Calculated properties

1. cubic AlN in F-43m, Hf$_{Al}$ center, 3.7% Hf doping: DFT (r2SCAN) (remark: doubtful) M$_{tot}$ per cell 0.333 Bohr magnetons, highest spin moment of any atom 0.020 Bohr magnetons
2. SrPtO$_{3}$ in Cmcm, neutral Vac$_{Pt}$ center, 30-site supercell: DFT (PBEsol) (remark: doubtful: the moment doesn't fit the electron count, so bands are partly filled on this k-mesh) M$_{tot}$ per cell 1.759 Bohr magnetons, highest spin moment of any atom 0.216 Bohr magnetons
3. BaCaAs$_{2}$ in P-6m2, Si$_{As}$ center, 1 in every 16 substituted: DFT (PBEsol) (remark: doubtful: the moment doesn't fit the electron count, so bands are partly filled on this k-mesh) M$_{tot}$ per cell 0.889 Bohr magnetons, highest spin moment of any atom 0.156 Bohr magnetons
4. K$_{2}$CuVS$_{4}$ in Fddd, As$_{S}$ center, 1 in every 16 substituted: DFT (LDA) M$_{tot}$ per cell 0.997 Bohr magnetons, highest spin moment of any atom 0.194 Bohr magnetons
5. Ba3SrNb2O9 in P-3m1, Re substituting for Nb, 16.7% Re: AM05 M$_{tot}$ per cell 1.999 Bohr magnetons, highest spin moment of any atom 1.290 Bohr magnetons
6. orthorhombic Ca$_{3}$Mn$_{2}$O$_{7}$ in Cmc2$_{1}$, Al$_{Mn}$ center, 25% Al doping: r2SCAN+rVV10 (remark: not the ground state) M$_{tot}$ per cell 8 Bohr magnetons, highest spin moment of any atom 2.549 Bohr magnetons
7. Ca$_{4}$Sn$_{3}$GeN$_{8}$ in R-3m, In$_{Sn}$ center, 1 in every 6 substituted: DFT (r2SCAN) M$_{tot}$ per cell 1 Bohr magnetons, highest spin moment of any atom 0.165 Bohr magnetons
8. NbGa$_{5}$Se$_{9}$ in P1, dopant pair: middle: r2SCAN+D3(BJ) M$_{tot}$ per cell 4 Bohr magnetons, highest spin moment of any atom 1.233 Bohr magnetons
9. LiNbO3-type MgTiO$_{3}$, Na$_{Mg}$ center, 1 in every 8 substituted: DFT (PBEsol) M$_{tot}$ per cell 0.994 Bohr magnetons, highest spin moment of any atom 0.102 Bohr magnetons
10. Cd$_{3}$ZnTe$_{4}$ in Pm, neutral Vac$_{Cd}$ center (site 3 of 3), 32-site supercell: DFT (PBEsol) (remark: doubtful) M$_{tot}$ per cell 0.444 Bohr magnetons, highest spin moment of any atom 0.069 Bohr magnetons
11. perovskite YTiO$_{3}$, Sc$_{Y}$ center, 1 in every 8 substituted: r2SCAN+rVV10 M$_{tot}$ per cell 8 Bohr magnetons, highest spin moment of any atom 0.709 Bohr magnetons
12. HfZrVS$_{6}$, Ta$_{V}$ center in a sheet, 1 in every 4 substituted: DFT (r2SCAN) M$_{tot}$ per cell 4 Bohr magnetons, highest spin moment of any atom 1.312 Bohr magnetons
13. ramsdellite TiO$_{2}$ in Pnma, Cu$_{Ti}$ center, 1 in every 8 substituted: AK13 M$_{tot}$ per cell 1 Bohr magnetons, highest spin moment of any atom 0.541 Bohr magnetons
14. zinc-blende AlAs in F-43m, Fe substituting for Al, 1 in 27: mTASK M$_{tot}$ per cell 5 Bohr magnetons, highest spin moment of any atom 3.909 Bohr magnetons
15. YCd$_{2}$BiO$_{6}$ in R3, Ti$_{Bi}$ center, 1 in every 4 substituted: MS1 M$_{tot}$ per cell 1 Bohr magnetons, highest spin moment of any atom 0.191 Bohr magnetons
16. Ba$_{4}$PI$_{5}$ in P-1, Te$_{I}$ center (site 3 of 3), 1 in every 15 substituted: optB86b-vdW M$_{tot}$ per cell 1.002 Bohr magnetons
17. Cs2ZrCl6 in Fm-3m, neutral Cs vacancy, 36-atom cell: DD-PBE0 M$_{tot}$ per cell 1 Bohr magnetons, highest spin moment of any atom 0.038 Bohr magnetons
18. AlBAs$_{2}$ in P-4m2, C$_{B}$ center, 1 in every 8 substituted: AM05 (remark: doubtful) M$_{tot}$ per cell 0.104 Bohr magnetons, highest spin moment of any atom 0.011 Bohr magnetons
19. Mo$_{4}$SSe$_{2}$Te$_{5}$ in Cm, N$_{Se}$ center (site 2 of 2), 1 in every 4 substituted: optB88-vdW (remark: doubtful) M$_{tot}$ per cell 0.001 Bohr magnetons, highest spin moment of any atom 0.000 Bohr magnetons
20. In3GaAl3P7 in Cm, neutral P vacancy (site 1 of 7), 42-atom cell: GAM (remark: doubtful) M$_{tot}$ per cell 1 Bohr magnetons
21. VMn3Te8, Ga substituting for Mn in a sheet, 1 in 9: optB88-vdW (remark: doubtful) M$_{tot}$ per cell 27.24 Bohr magnetons
22. BeV$_{2}$O$_{6}$ in C2, N$_{O}$ center (site 3 of 3), 8.33% N doping: LDA+U M$_{tot}$ per cell 1 Bohr magnetons, highest spin moment of any atom 0.481 Bohr magnetons
23. P$_{2}$WO$_{8}$ in C2/m, Si$_{P}$ center (site 2 of 2), 1 in every 8 substituted: DFT (LDA) M$_{tot}$ per cell 1 Bohr magnetons, highest spin moment of any atom 0.440 Bohr magnetons
24. LiScTi2O6 in R3, neutral Li vacancy, 40-atom cell: DFT (r2SCAN) M$_{tot}$ per cell 1 Bohr magnetons, highest spin moment of any atom 0.150 Bohr magnetons